Zr6Cr7 [C2/m, No. 12]
functional: DFT (r2SCAN)
states at the Fermi level: 0.89 per eV per atom

Pt4AlSi3 [Pm, No. 6]
functional: DFT (r2SCAN)
states at the Fermi level: 0.20 per eV per atom

Ca8CuAg2 [Cm, No. 8]
functional: DFT (r2SCAN)
states at the Fermi level: 0.83 per eV per atom

Ca2Pt4Ga3Ge [P-4m2]
functional: DFT (r2SCAN)
states at the Fermi level: 0.45 per eV per atom

KNa4Cu3Cl12 [Im-3, No. 204]
functional: DFT (r2SCAN)
states at the Fermi level: 0.73 per eV per atom

Zr3Au4Ge2 [P-62m, No. 189]
functional: DFT (r2SCAN)
states at the Fermi level: 0.41 per eV per atom

Mg7In2Ga [P3m1, No. 156]
functional: DFT (r2SCAN)
states at the Fermi level: 0.32 per eV per atom

YRh5In4 [P4/mmm, No. 123]
functional: DFT (r2SCAN)
states at the Fermi level: 0.55 per eV per atom

Ru2HfSi [Cmcm, No. 63]
functional: DFT (r2SCAN)
states at the Fermi level: 0.57 per eV per atom

Mn2SnTe4 [Pnma, No. 62]
functional: r²SCAN+rVV10
states at the Fermi level: 0.060 per eV per atom

Hf2AuAl2 [C2/m, No. 12]
functional: DFT (r2SCAN)
states at the Fermi level: 0.36 per eV per atom

ScZr3Mo8 [R3m, No. 160]
functional: DFT (r2SCAN)
states at the Fermi level: 0.56 per eV per atom

LaPd3P [Aea2, No. 41]
functional: DFT (r2SCAN)
states at the Fermi level: 0.19 per eV per atom

Ag8BiSe6 [R-3, No. 148]
functional: DFT (r2SCAN)
states at the Fermi level: 0.67 per eV per atom

Y3Cu2Al [P4/mmm]
functional: DFT (r2SCAN)
states at the Fermi level: 0.61 per eV per atom

CaLaMg2In2 [P-3m1]
functional: DFT (r2SCAN)
states at the Fermi level: 0.46 per eV per atom